Relaxed structures from a DFT study of Te on Sb's site at the Al core of the 30° Shockley partial in AlSb (F-43m)

They can include metastable forms and reference structures, such as a clean host or a free molecule. Learned potentials proposed many of the starting structures, and made any amorphous part.

The defect in the perfect supercell (Al288Sb287Te, charge +1), relaxed in r2SCAN:
576
Lattice="22.7057 -21.4071 0 22.7057 21.4071 0 0 0 17.4789" pbc="T T T"
Sb 22.706 -18.731 0
Al 25.229 -17.841 0
Sb 17.66 -15.163 -0.001
Sb 25.228 -15.164 0
Al 20.183 -14.271 0
Al 27.75 -14.276 0.001
Sb 12.615 -11.596 0
Sb 20.182 -11.595 -0.001
Sb 27.746 -11.598 0
Al 15.137 -10.703 0
Al 22.704 -10.703 0
Al 30.266 -10.716 0.014
Sb 15.137 -8.028 0
Sb 22.705 -8.027 0
Al 10.092 -7.137 0
Al 17.659 -7.135 0
Al 25.224 -7.132 0.001
Sb 10.092 -4.461 0
Sb 17.659 -4.459 0
Sb 25.224 -4.458 0
Sb 40.367 -4.457 0.002
Al 5.048 -3.569 0
Al 12.614 -3.57 0
Al 20.18 -3.567 0
Al 27.741 -3.561 0.004
Al 35.329 -3.556 0.013
Sb 5.046 -0.893 0
Sb 12.614 -0.893 0
Sb 20.182 -0.891 0
Sb 27.749 -0.888 0
Sb 35.321 -0.886 0
Sb 42.89 -0.891 0
Al 0.003 0 -0.001
Al 7.569 -0.003 0
Al 15.136 -0.002 0
Al 22.703 0.001 0
Al 30.27 0.003 0.001
Al 37.847 0.004 0.001
Sb 7.568 2.674 0
Sb 15.137 2.676 0
Sb 22.705 2.677 0
Sb 30.274 2.677 0
Sb 37.844 2.678 -0.001
Al 10.091 3.561 -0.001
Al 17.661 3.565 0
Al 25.228 3.569 0
Al 32.797 3.57 0
Al 40.368 3.569 0
Sb 10.09 6.242 0.002
Sb 17.663 6.242 0.001
Sb 25.229 6.244 0
Sb 32.798 6.244 0
Al 20.186 7.134 0
Al 27.752 7.135 0
Al 35.321 7.137 0
Sb 12.622 9.816 0.014
Sb 20.186 9.811 0.001
Sb 27.753 9.811 0
Al 15.153 10.693 -0.002
Al 22.71 10.704 0
Al 30.276 10.703 0
Sb 15.136 13.371 0.014
Sb 22.706 13.379 0
Sb 30.275 13.378 0
Al 25.231 14.271 0
Sb 25.23 16.947 0
Al 20.189 17.842 0
Al 32.75 -7.102 0.081
Al 21.446 -17.838 2.185
Sb 21.444 -15.163 2.184
Sb 29.01 -15.167 2.186
Al 16.399 -14.27 2.184
Al 23.967 -14.272 2.185
Sb 16.399 -11.595 2.184
Sb 23.966 -11.596 2.184
Sb 31.53 -11.603 2.192
Al 11.354 -10.704 2.185
Al 18.921 -10.703 2.184
Al 26.486 -10.704 2.187
Sb 11.353 -8.028 2.185
Sb 18.922 -8.027 2.185
Sb 26.492 -8.028 2.182
Sb 34.073 -8.037 2.193
Al 13.876 -7.136 2.185
Al 21.443 -7.134 2.185
Al 29.01 -7.13 2.192
Al 36.589 -7.121 2.197
Sb 6.308 -4.461 2.184
Sb 13.876 -4.46 2.185
Sb 21.442 -4.459 2.185
Sb 29.01 -4.458 2.183
Sb 36.587 -4.452 2.192
Al 8.831 -3.57 2.184
Al 16.398 -3.568 2.185
Al 23.963 -3.565 2.186
Al 31.53 -3.567 2.193
Al 39.113 -3.56 2.188
Sb 1.262 -0.892 2.184
Sb 8.83 -0.894 2.184
Sb 16.398 -0.891 2.185
Sb 23.965 -0.89 2.185
Sb 31.538 -0.893 2.182
Sb 39.107 -0.887 2.186
Al 3.785 -0.002 2.185
Al 11.353 -0.003 2.184
Al 18.92 0 2.185
Al 26.486 0.003 2.186
Al 34.059 0.004 2.187
Al 41.632 0.004 2.185
Sb 3.784 2.674 2.185
Sb 11.352 2.675 2.185
Sb 18.921 2.676 2.185
Sb 26.49 2.677 2.185
Sb 34.059 2.677 2.184
Sb 41.629 2.678 2.185
Al 6.306 3.563 2.185
Al 13.874 3.567 2.183
Al 21.444 3.568 2.185
Al 29.012 3.568 2.185
Al 36.583 3.57 2.185
Sb 13.875 6.247 2.184
Sb 21.445 6.244 2.186
Sb 29.014 6.243 2.185
Sb 36.582 6.244 2.184
Al 8.826 7.125 2.188
Al 16.401 7.132 2.185
Al 23.968 7.136 2.185
Al 31.536 7.136 2.185
Sb 16.402 9.81 2.188
Sb 23.968 9.811 2.185
Sb 31.537 9.811 2.185
Al 11.342 10.692 2.197
Al 18.926 10.703 2.184
Al 26.492 10.703 2.185
Sb 18.919 13.379 2.184
Sb 26.49 13.378 2.185
Al 21.446 14.273 2.183
Al 29.014 14.27 2.185
Sb 21.445 16.948 2.185
Al 23.97 17.839 2.184
Sb 22.706 -18.731 4.37
Al 25.229 -17.841 4.37
Sb 17.661 -15.162 4.369
Sb 25.227 -15.165 4.37
Al 20.183 -14.27 4.369
Al 27.749 -14.275 4.371
Sb 12.615 -11.595 4.369
Sb 20.183 -11.595 4.369
Sb 27.748 -11.598 4.37
Al 15.138 -10.703 4.37
Al 22.704 -10.703 4.37
Al 30.267 -10.706 4.375
Sb 15.138 -8.027 4.37
Sb 22.708 -8.027 4.368
Sb 30.273 -8.03 4.371
Al 10.092 -7.137 4.37
Al 17.66 -7.135 4.37
Al 25.229 -7.134 4.369
Al 32.789 -7.129 4.377
Sb 10.091 -4.461 4.369
Sb 17.659 -4.459 4.37
Sb 25.228 -4.459 4.369
Sb 32.8 -4.457 4.371
Sb 40.369 -4.457 4.371
Al 5.047 -3.57 4.369
Al 12.614 -3.569 4.369
Al 20.181 -3.567 4.37
Al 27.747 -3.565 4.372
Al 35.321 -3.559 4.375
Sb 5.046 -0.894 4.369
Sb 12.614 -0.893 4.369
Sb 20.182 -0.891 4.37
Sb 27.751 -0.891 4.369
Sb 35.322 -0.887 4.371
Sb 42.891 -0.89 4.37
Al 0.003 0.001 4.37
Al 7.569 -0.004 4.369
Al 15.135 0 4.369
Al 22.704 0.001 4.37
Al 30.273 0 4.369
Al 37.846 0.005 4.371
Sb 7.568 2.673 4.37
Sb 15.136 2.678 4.369
Sb 22.705 2.677 4.37
Sb 30.276 2.674 4.369
Sb 37.844 2.679 4.37
Al 10.09 3.562 4.37
Al 17.659 3.567 4.37
Al 25.228 3.569 4.37
Al 32.797 3.569 4.369
Al 40.368 3.571 4.37
Sb 10.091 6.24 4.371
Sb 17.66 6.244 4.37
Sb 25.229 6.244 4.37
Sb 32.798 6.244 4.369
Al 12.612 7.131 4.371
Al 20.184 7.136 4.37
Al 27.752 7.135 4.37
Al 35.321 7.137 4.369
Sb 12.616 9.809 4.373
Sb 20.183 9.812 4.37
Sb 27.752 9.81 4.37
Al 15.138 10.703 4.371
Al 22.707 10.704 4.369
Al 30.275 10.703 4.37
Sb 15.14 13.379 4.374
Sb 22.704 13.379 4.369
Sb 30.274 13.378 4.37
Al 17.664 14.276 4.371
Al 25.229 14.271 4.369
Sb 25.229 16.946 4.369
Al 20.188 17.842 4.37
Al 21.446 -17.838 6.554
Sb 21.444 -15.163 6.554
Sb 29.011 -15.167 6.554
Al 16.4 -14.269 6.554
Al 23.966 -14.272 6.554
Sb 16.4 -11.594 6.554
Sb 23.965 -11.596 6.554
Sb 31.534 -11.6 6.554
Al 11.354 -10.704 6.554
Al 18.922 -10.702 6.554
Al 26.485 -10.704 6.554
Sb 11.354 -8.028 6.554
Sb 18.924 -8.026 6.554
Sb 26.49 -8.028 6.554
Sb 34.061 -8.029 6.556
Al 13.876 -7.136 6.554
Al 21.446 -7.134 6.554
Al 29.008 -7.132 6.555
Al 36.582 -7.13 6.555
Sb 6.307 -4.462 6.554
Sb 13.875 -4.46 6.554
Sb 21.444 -4.459 6.554
Sb 29.012 -4.459 6.555
Sb 36.585 -4.456 6.554
Al 8.83 -3.571 6.554
Al 16.397 -3.566 6.554
Al 23.965 -3.566 6.554
Al 31.532 -3.564 6.555
Al 39.109 -3.562 6.554
Sb 1.262 -0.892 6.554
Sb 8.83 -0.894 6.554
Sb 16.397 -0.89 6.554
Sb 23.967 -0.891 6.554
Sb 31.537 -0.891 6.555
Sb 39.107 -0.888 6.554
Al 3.786 -0.002 6.554
Al 11.352 -0.003 6.554
Al 18.92 0.001 6.554
Al 26.488 0.001 6.554
Al 34.058 0.005 6.554
Al 41.631 0.003 6.554
Sb 3.784 2.674 6.554
Sb 11.352 2.674 6.554
Sb 18.92 2.677 6.554
Sb 26.49 2.676 6.554
Sb 34.06 2.679 6.554
Sb 41.628 2.678 6.554
Al 6.306 3.564 6.554
Al 13.874 3.565 6.554
Al 21.443 3.568 6.554
Al 29.013 3.566 6.554
Al 36.583 3.571 6.554
Sb 13.876 6.243 6.555
Sb 21.444 6.245 6.554
Sb 29.014 6.242 6.554
Sb 36.583 6.245 6.554
Al 8.826 7.13 6.554
Al 16.398 7.134 6.555
Al 23.967 7.136 6.554
Al 31.537 7.135 6.554
Sb 16.399 9.812 6.555
Sb 23.967 9.812 6.554
Sb 31.537 9.811 6.554
Al 11.348 10.702 6.555
Al 18.923 10.704 6.555
Al 26.491 10.703 6.554
Sb 18.922 13.38 6.555
Sb 26.488 13.378 6.554
Al 21.447 14.273 6.555
Al 29.013 14.27 6.554
Sb 21.446 16.948 6.554
Al 23.97 17.839 6.554
Sb 22.706 -18.731 8.739
Al 25.229 -17.841 8.739
Sb 17.661 -15.162 8.739
Sb 25.227 -15.165 8.739
Al 20.183 -14.27 8.739
Al 27.749 -14.275 8.738
Sb 12.615 -11.595 8.739
Sb 20.183 -11.595 8.739
Sb 27.748 -11.598 8.738
Al 15.138 -10.703 8.739
Al 22.704 -10.703 8.739
Al 30.267 -10.707 8.733
Sb 15.138 -8.027 8.739
Sb 22.708 -8.027 8.74
Sb 30.273 -8.031 8.738
Al 10.092 -7.137 8.739
Al 17.66 -7.135 8.739
Al 25.229 -7.133 8.739
Al 32.788 -7.129 8.734
Sb 10.091 -4.461 8.739
Sb 17.659 -4.459 8.739
Sb 25.228 -4.459 8.74
Sb 32.8 -4.457 8.738
Sb 40.369 -4.457 8.737
Al 5.047 -3.57 8.739
Al 12.614 -3.569 8.739
Al 20.181 -3.567 8.738
Al 27.747 -3.565 8.738
Al 35.321 -3.559 8.734
Sb 5.046 -0.894 8.739
Sb 12.614 -0.893 8.739
Sb 20.182 -0.891 8.739
Sb 27.751 -0.891 8.74
Sb 35.322 -0.887 8.738
Sb 42.891 -0.89 8.739
Al 0.003 0.001 8.739
Al 7.569 -0.004 8.739
Al 15.136 0 8.74
Al 22.704 0.001 8.739
Al 30.273 0 8.74
Al 37.846 0.005 8.738
Sb 7.568 2.673 8.739
Sb 15.136 2.678 8.74
Sb 22.705 2.677 8.739
Sb 30.276 2.675 8.74
Sb 37.844 2.679 8.739
Al 10.09 3.562 8.739
Al 17.659 3.567 8.74
Al 25.228 3.569 8.739
Al 32.797 3.57 8.739
Al 40.368 3.57 8.739
Sb 10.091 6.24 8.737
Sb 17.66 6.244 8.739
Sb 25.229 6.244 8.739
Sb 32.798 6.244 8.739
Al 12.612 7.131 8.738
Al 20.184 7.136 8.74
Al 27.752 7.135 8.739
Al 35.321 7.137 8.739
Sb 12.616 9.81 8.736
Sb 20.183 9.812 8.739
Sb 27.752 9.81 8.739
Al 15.138 10.703 8.739
Al 22.707 10.704 8.74
Al 30.275 10.703 8.739
Sb 15.14 13.379 8.737
Sb 22.704 13.379 8.74
Sb 30.274 13.378 8.739
Al 17.664 14.276 8.739
Al 25.229 14.271 8.74
Sb 25.229 16.946 8.739
Al 20.188 17.842 8.739
Al 21.446 -17.838 10.924
Sb 21.444 -15.163 10.924
Sb 29.01 -15.167 10.923
Al 16.399 -14.27 10.924
Al 23.966 -14.272 10.924
Sb 16.399 -11.595 10.924
Sb 23.966 -11.596 10.924
Sb 31.53 -11.603 10.917
Al 11.354 -10.704 10.924
Al 18.921 -10.703 10.924
Al 26.486 -10.704 10.921
Sb 11.353 -8.028 10.924
Sb 18.922 -8.027 10.924
Sb 26.492 -8.028 10.927
Sb 34.071 -8.036 10.917
Al 13.876 -7.136 10.924
Al 21.443 -7.134 10.923
Al 29.01 -7.13 10.917
Al 36.588 -7.121 10.913
Sb 6.308 -4.461 10.924
Sb 13.876 -4.46 10.924
Sb 21.442 -4.459 10.924
Sb 29.011 -4.458 10.925
Sb 36.587 -4.452 10.917
Al 8.831 -3.57 10.924
Al 16.398 -3.568 10.924
Al 23.963 -3.565 10.923
Al 31.53 -3.566 10.917
Al 39.113 -3.56 10.92
Sb 1.262 -0.893 10.924
Sb 8.83 -0.893 10.924
Sb 16.398 -0.891 10.924
Sb 23.965 -0.89 10.924
Sb 31.538 -0.893 10.927
Sb 39.107 -0.888 10.923
Al 3.785 -0.002 10.924
Al 11.353 -0.003 10.924
Al 18.92 0 10.924
Al 26.487 0.003 10.923
Al 34.059 0.005 10.922
Al 41.632 0.003 10.923
Sb 3.784 2.674 10.924
Sb 11.352 2.675 10.924
Sb 18.922 2.676 10.923
Sb 26.49 2.677 10.924
Sb 34.059 2.678 10.924
Sb 41.629 2.678 10.924
Al 6.306 3.563 10.923
Al 13.874 3.567 10.926
Al 21.444 3.568 10.924
Al 29.012 3.569 10.923
Al 36.583 3.57 10.924
Sb 13.875 6.247 10.925
Sb 21.445 6.244 10.923
Sb 29.014 6.243 10.924
Sb 36.582 6.245 10.924
Al 8.826 7.125 10.921
Al 16.401 7.132 10.925
Al 23.969 7.135 10.924
Al 31.536 7.136 10.924
Sb 16.401 9.81 10.921
Sb 23.968 9.811 10.923
Sb 31.537 9.811 10.924
Al 11.341 10.693 10.912
Al 18.926 10.703 10.925
Al 26.492 10.703 10.924
Sb 18.918 13.379 10.925
Sb 26.49 13.378 10.924
Al 21.445 14.273 10.926
Al 29.014 14.27 10.924
Sb 21.445 16.948 10.924
Al 23.97 17.839 10.924
Al 32.751 -7.103 13.032
Sb 22.706 -18.731 13.109
Al 25.229 -17.841 13.109
Sb 17.66 -15.163 13.109
Sb 25.227 -15.165 13.109
Al 20.183 -14.271 13.109
Al 27.749 -14.276 13.107
Sb 12.615 -11.596 13.109
Sb 20.182 -11.595 13.109
Sb 27.746 -11.599 13.108
Al 15.137 -10.703 13.109
Al 22.704 -10.703 13.108
Al 30.265 -10.715 13.095
Sb 15.137 -8.028 13.109
Sb 22.704 -8.027 13.109
Sb 30.262 -8.037 13.118
Al 10.092 -7.137 13.109
Al 17.659 -7.135 13.109
Al 25.224 -7.132 13.107
Sb 10.092 -4.461 13.109
Sb 17.659 -4.459 13.109
Sb 25.224 -4.458 13.108
Sb 40.367 -4.457 13.107
Sb 32.802 -4.445 13.118
Al 5.048 -3.569 13.109
Al 12.614 -3.57 13.109
Al 20.18 -3.567 13.108
Al 27.742 -3.561 13.105
Al 35.329 -3.556 13.095
Sb 5.046 -0.893 13.109
Sb 12.614 -0.893 13.109
Sb 20.182 -0.891 13.109
Sb 27.749 -0.888 13.109
Sb 35.322 -0.885 13.108
Sb 42.89 -0.891 13.109
Al 0.003 0 13.109
Al 7.57 -0.003 13.109
Al 15.136 -0.002 13.109
Al 22.703 0.001 13.108
Al 30.271 0.003 13.108
Al 37.847 0.004 13.107
Sb 7.568 2.675 13.108
Sb 15.137 2.676 13.109
Sb 22.705 2.677 13.109
Sb 30.274 2.677 13.109
Sb 37.844 2.678 13.109
Al 10.091 3.561 13.109
Al 17.661 3.565 13.109
Al 25.228 3.569 13.109
Al 32.797 3.57 13.109
Al 40.368 3.57 13.109
Sb 10.09 6.242 13.107
Sb 17.663 6.242 13.108
Sb 25.229 6.244 13.109
Sb 32.798 6.244 13.109
Al 12.612 7.126 13.112
Al 20.186 7.134 13.109
Al 27.752 7.135 13.109
Al 35.321 7.137 13.109
Sb 12.622 9.817 13.094
Sb 20.186 9.81 13.108
Sb 27.753 9.811 13.109
Al 15.153 10.693 13.112
Al 22.71 10.703 13.109
Al 30.276 10.703 13.109
Sb 15.136 13.371 13.096
Sb 22.706 13.379 13.109
Sb 30.275 13.378 13.109
Al 17.669 14.278 13.113
Al 25.231 14.271 13.109
Sb 25.23 16.947 13.109
Al 20.189 17.842 13.109
Al 21.445 -17.84 15.294
Sb 21.444 -15.164 15.294
Sb 29.013 -15.161 15.294
Al 16.399 -14.271 15.294
Al 23.966 -14.273 15.294
Sb 16.399 -11.595 15.294
Sb 23.965 -11.596 15.294
Sb 31.518 -11.591 15.294
Al 11.354 -10.704 15.294
Al 18.921 -10.703 15.294
Al 26.485 -10.705 15.293
Sb 11.353 -8.028 15.294
Sb 18.921 -8.027 15.294
Sb 26.484 -8.029 15.294
Te 34.057 -8.027 15.295
Al 13.876 -7.136 15.294
Al 21.442 -7.134 15.294
Al 28.996 -7.122 15.294
Al 36.67 -7.103 15.294
Sb 6.308 -4.461 15.294
Sb 13.876 -4.46 15.294
Sb 21.442 -4.459 15.294
Sb 29.002 -4.453 15.294
Sb 36.573 -4.445 15.294
Al 8.831 -3.57 15.294
Al 16.398 -3.568 15.294
Al 23.962 -3.565 15.294
Al 31.517 -3.557 15.294
Al 39.115 -3.566 15.294
Sb 1.263 -0.891 15.294
Sb 8.83 -0.894 15.294
Sb 16.398 -0.892 15.294
Sb 23.965 -0.89 15.294
Sb 31.535 -0.887 15.294
Sb 39.103 -0.892 15.294
Al 3.787 0 15.294
Al 11.353 -0.004 15.294
Al 18.92 -0.001 15.294
Al 26.486 0.003 15.294
Al 34.059 0.004 15.293
Al 41.63 0 15.294
Sb 3.786 2.677 15.294
Sb 11.353 2.674 15.294
Sb 18.922 2.676 15.294
Sb 26.489 2.677 15.294
Sb 34.059 2.677 15.294
Sb 41.627 2.675 15.294
Al 6.309 3.566 15.294
Al 13.875 3.563 15.294
Al 21.444 3.567 15.294
Al 29.012 3.569 15.294
Al 36.583 3.57 15.294
Sb 13.878 6.243 15.294
Sb 21.446 6.243 15.294
Sb 29.014 6.244 15.294
Sb 36.582 6.244 15.294
Al 8.832 7.125 15.294
Al 16.404 7.127 15.294
Al 23.969 7.136 15.294
Al 31.536 7.136 15.294
Sb 16.408 9.805 15.294
Sb 23.969 9.811 15.294
Sb 31.537 9.811 15.294
Al 11.352 10.608 15.294
Al 18.932 10.702 15.294
Al 26.492 10.703 15.294
Sb 18.924 13.378 15.294
Sb 26.491 13.379 15.294
Al 21.45 14.274 15.294
Al 29.014 14.27 15.294
Sb 21.447 16.948 15.294
Al 23.971 17.84 15.294
Sb 30.262 -8.038 17.47
Sb 32.803 -4.445 17.47
Al 12.612 7.126 17.476
Al 17.669 14.277 17.476
